| formula | space group | case | functional | result |
|---|---|---|---|---|
| BaYMn4P4 (barium yttrium manganese phosphide) | P4/mmm | neutral missing Mn atom, 40-atom cell | DFT-HSE06 | average DOS within approximately ±0.4 eV of the Fermi level 0.336 states/eV per atom; spin polarization P close to the Fermi level -5.51 %; total magnetization of the cell 53.81 μB; maximum atom-resolved spin moment 3.699 μB |
| Y4NiRu3Ga | Cm | - | mBEEF | average DOS within approximately ±0.4 eV of the Fermi level 0.744 states/eV per atom |